First-principles data

According to GGA-PBEsol, NbO8Ru3 (C2/m, #12) (+1% biaxial strain in the (001) plane) has a volume per atom of 10.8 A^3/atom.

At the LDA level, FeSi-type GeRu shows a volume per atom of 13.9 A^3/atom.